Computed values

Within r²SCAN on HSE06 geometries, Zr substituting for Si in alpha-quartz SiO2 (P3221, #154) (charge -1, spin 1/2, about C2 symmetry, nucleus: O with 2 Si at 1.61 to 1.63 Å, 3.42 Å from the atom with the most spin, mean of 2 alike) (remark: a lower, rearranged state exists; in a test radical the isotropic part was over 25% off the all-electron value) is found to have a ¹⁷O Fermi contact term of -7.46 MHz and an electron–nuclear dipolar coupling constant T for ¹⁷O (A∥ = A_iso + 2T) of -0.48 MHz.
Interstitial Co in monoclinic HfO2 (P21/c, #14) (charge +1, spin 1, about Ci symmetry, nucleus: O with 4 Hf at 2.17 to 2.27 Å, 2.61 Å from the atom with the most spin, mean of 2 alike) was studied in r²SCAN on HSE06 geometries (remark: in a test radical the isotropic part was over 25% off the all-electron value), where its ¹⁷O Fermi contact term equals -8.54 MHz and its electron–nuclear dipolar coupling constant T for ¹⁷O (A∥ = A_iso + 2T) equals -2.17 MHz.